Computed values

[HSE] an O vacancy near the interface of amorphous HfO2 on amorphous Al2O3, 0.5 Å into the amorphous Al2O3 from interface 2, at a site bonded to 2 Al + 1 Hf (remark: one site in one model; a metastable level; this method missed its lab check): transition level above valence band of amorphous HfO2 (+1/0) = 2.82 eV, transition level below conduction band of amorphous HfO2 (+1/0) = 2.73 eV, transition level above valence band of amorphous Al2O3 (+1/0) = 2.60 eV, transition level below conduction band of amorphous Al2O3 (+1/0) = 2.84 eV
[HSE] interstitial hydrogen near the interface between amorphous HfO2 and the underlying amorphous SiO2, 2.3 Å from interface 2 in a-SiO2, bonded to 1 O for q = +1 and to 1 Si for q = -1 (remark: one site in one model; a metastable level; includes a wider rearrangement of the stack; the H stays a proton, with its electrons on the stack's own atoms; not converged with the cell's size; this method missed its lab check): transition level above valence band of amorphous HfO2 (0/-1) = 2.36 eV, transition level below conduction band of amorphous HfO2 (0/-1) = 3.20 eV, transition level above valence band of amorphous SiO2 (0/-1) = 2.85 eV, transition level below conduction band of amorphous SiO2 (0/-1) = 4.62 eV